DFT results

## KZn2Ga2 in P4/nmm, (100) surface, 6.7 Å film
LDA results
electronic density of states near the Fermi level (within about 0.2 eV): 0.430 states/eV per atom

## AuMg3, (0001) film, about 13 Å thick
PBE results
electronic density of states near the Fermi level (within about 0.2 eV): 0.339 states/eV per atom

## Cr2MoN2Nb in P4mm
PBE results
electronic density of states near the Fermi level (within about 0.2 eV): 0.428 states/eV per atom
G_VRH: 148.9 GPa
E_VRH: 381.5 GPa
stiffness matrix element C11: 521.0 GPa
stiffness matrix element C12: 264.8 GPa
stiffness matrix element C13: 136.4 GPa

## C3NbTa2 in P-3m1, (10-10) surface, 10.9 Å film
PBEsol results
electronic density of states near the Fermi level (within about 0.2 eV): 0.417 states/eV per atom

## B2 ZrRu in Pm-3m, (110) surface, 13.7 Å film
r2SCAN results
electronic density of states near the Fermi level (within about 0.2 eV): 0.571 states/eV per atom

## Ga3Zr in I4/mmm, (100) surface, 3.9 Å film
PBE results
electronic density of states near the Fermi level (within about 0.2 eV): 0.729 states/eV per atom

## FeSnAs in Pmn21, (100) surface, 6.0 Å film
revPBE results
remark: doubtful
electronic density of states near the Fermi level (within about 0.2 eV): 1.161 states/eV per atom

## RuCuAl4 in I422
PBEsol results
electronic density of states near the Fermi level (within about 0.2 eV): 0.496 states/eV per atom

## O4VW in Cmmm, (100) surface, 9.9 Å film
r2SCAN results
remark: not the ground state
electronic density of states near the Fermi level (within about 0.2 eV): 0.318 states/eV per atom
spin polarisation of the electronic states near the Fermi level: 65.12 %
maximum local spin moment: 1.563 μB

## LuBa2Cu3O6 in P4/mmm, (101) surface, 7.2 Å film
r2SCAN+D4 results
electronic density of states near the Fermi level (within about 0.2 eV): 0.404 states/eV per atom

## BCo in Pnma, (100) surface, 12.7 Å film
PBE results
remark: doubtful
electronic density of states near the Fermi level (within about 0.2 eV): 0.487 states/eV per atom

## TiCoSi in Pnma, (100) surface, 12.2 Å film
PBE results
electronic density of states near the Fermi level (within about 0.2 eV): 0.954 states/eV per atom

## AgZr2 in I4/mmm, (001) surface, 12.1 Å film
PBEsol results
electronic density of states near the Fermi level (within about 0.2 eV): 1.361 states/eV per atom

## α-Ta2C in P-3m1
PBEsol results
electronic density of states near the Fermi level (within about 0.2 eV): 0.235 states/eV per atom
Fermi velocity averaged over the Fermi surface: 4.005 10⁵ m/s

## GePd6Si2 in P-62m
optB88-vdW results
electronic density of states near the Fermi level (within about 0.2 eV): 0.234 states/eV per atom

## β-tin Si in I41/amd, (001) surface, 22.4 Å film
r2SCAN results
electronic density of states near the Fermi level (within about 0.2 eV): 0.343 states/eV per atom

## CaMn5S6 in C2/m, (100) surface, 5.5 Å film
PBE results
remark: not the ground state
electronic density of states near the Fermi level (within about 0.2 eV): 0.447 states/eV per atom
spin polarisation of the electronic states near the Fermi level: -22.93 %
maximum local spin moment: 3.722 μB

## Al3Rh in P4/mmm, (110) surface, 6.0 Å film
LDA results
electronic density of states near the Fermi level (within about 0.2 eV): 0.630 states/eV per atom

## LiPtSc2 in Fm-3m, (110) surface, 6.9 Å film
LDA results
electronic density of states near the Fermi level (within about 0.2 eV): 1.236 states/eV per atom

## L12 MnNi3, (111) surface, 4.0 Å film
PBEsol results
electronic density of states near the Fermi level (within about 0.2 eV): 1.188 states/eV per atom
spin polarisation of the electronic states near the Fermi level: -50.72 %
maximum local spin moment: 3.476 μB

## ordered HfTe0.5Se1.5 in P-3m1, sheet, 2 layers
PBE+D3(BJ) results
remark: doubtful
electronic density of states near the Fermi level (within about 0.2 eV): 0.097 states/eV per atom

## MoNbS3Se in Cm, sheet, 2 layers
LDA results
electronic density of states near the Fermi level (within about 0.2 eV): 0.491 states/eV per atom

## ordered PdTe0.5S1.5 in P21, (001) surface, 6.2 Å film
PBE results
remark: doubtful: the cells may differ in a second way, such as a distortion that only some of them made, so their differences needn't come from the stated change
electronic density of states near the Fermi level (within about 0.2 eV): 0.213 states/eV per atom

## ordered NiGe0.5Si0.5, (100) film, about 9 Å thick, with Pd for the outermost Ge
PBEsol results
electronic density of states near the Fermi level (within about 0.2 eV): 0.491 states/eV per atom

## Al2Ni in Immm, (001) surface, 8.0 Å film
LDA results
electronic density of states near the Fermi level (within about 0.2 eV): 0.505 states/eV per atom

## epsilon-Cu3Sn in Pmmn, (100) surface, 4.3 Å film
PBEsol results
electronic density of states near the Fermi level (within about 0.2 eV): 0.489 states/eV per atom

## FeRu3 in P63/mmc, (0001) surface, 6.2 Å film
RPBE results
remark: doubtful
electronic density of states near the Fermi level (within about 0.2 eV): 1.143 states/eV per atom

## C2NbSi in P63mc, (11-20) surface, 4.8 Å film
PBE results
electronic density of states near the Fermi level (within about 0.2 eV): 0.230 states/eV per atom

## GeNi in R-3m, (11-20) surface, 7.0 Å film
PBEsol results
electronic density of states near the Fermi level (within about 0.2 eV): 0.637 states/eV per atom

## Sr2CuO3 in Immm, (100) surface, 3.6 Å film
PBE results
electronic density of states near the Fermi level (within about 0.2 eV): 0.393 states/eV per atom

## Fe2Co in Fmmm
PBEsol results
remark: doubtful
electronic density of states near the Fermi level (within about 0.2 eV): 0.793 states/eV per atom

## Nb3Sn in Pm-3m
PBEsol results
remark: doubtful: the k-mesh, or the interpolation on it, may be too coarse
electronic density of states near the Fermi level (within about 0.2 eV): 0.996 states/eV per atom